| Compound | Functional | Remark | Result |
|---|---|---|---|
| the reaction Rh(CH2CHCHCH2)(Cp)* + O* → Rh(cyclo[CCHCHCHCH])(CH2CHCHCH2)* + OH* on Rh(211) | harmonic transition-state theory on optB88-vdW//rev-vdW-DF2 | the same calculation in rev-vdW-DF2 missed its lab check on barriers; DFT didn't follow the whole path | log10 of the forward rate constant in site⁻¹ s⁻¹ at 200 °C and unit coverages -3.8; log10 of the forward rate constant in site⁻¹ s⁻¹ at 300 °C and unit coverages -0.8; log10 of the forward rate constant in site⁻¹ s⁻¹ at 400 °C and unit coverages 1.2; log10 of the backward rate constant in site⁻¹ s⁻¹ at 300 °C and unit coverages -9.3 |
| the reaction TiI4* + AlH2* → AlH2I* + TiI3* on Al-terminated γ-TiAl(110) | harmonic transition-state theory on optB88-vdW//rev-vdW-DF2 | the same calculation in rev-vdW-DF2 missed its lab check on barriers; an adsorbed state has a lower form, perhaps behind a barrier; the path may rise further; only an estimate, as no saddle converged | log10 of the forward rate constant in site⁻¹ s⁻¹ at 200 °C and unit coverages 12.4; log10 of the forward rate constant in site⁻¹ s⁻¹ at 300 °C and unit coverages 12.3; log10 of the forward rate constant in site⁻¹ s⁻¹ at 400 °C and unit coverages 12.3 |
| the reaction MoF* → Mo* + F* on Si-terminated hexagonal MoSi2(10-11) | harmonic transition-state theory on r2SCAN+rVV10//rev-vdW-DF2 | the same calculation in rev-vdW-DF2 missed its lab check on barriers; the saddle has no imaginary mode on a rigid slab; an earlier saddle may be higher | log₁₀ of the forward rate constant k_f (s⁻¹) at 200 °C 0.7; log₁₀ of the forward rate constant k_f (s⁻¹) at 300 °C 2.8; log₁₀ of the forward rate constant k_f (s⁻¹) at 400 °C 4.2; log10 of the backward rate constant in site⁻¹ s⁻¹ at 300 °C and unit coverages 10.1 |
| Langmuir–Hinshelwood step Al(CH3)3* + MoO2Cl2* → Al(CH3)3Cl* + MoO2Cl* on Mo(111) | harmonic transition-state theory on r2SCAN+rVV10//rev-vdW-DF2 | the same calculation in rev-vdW-DF2 missed its lab check on barriers; only an estimate, as no saddle converged | log10 of the forward rate constant in site⁻¹ s⁻¹ at 200 °C and unit coverages -10.7; log10 of the forward rate constant in site⁻¹ s⁻¹ at 300 °C and unit coverages -6.6; log10 of the forward rate constant in site⁻¹ s⁻¹ at 400 °C and unit coverages -3.7; log10 of the backward rate constant in site⁻¹ s⁻¹ at 300 °C and unit coverages 2.3 |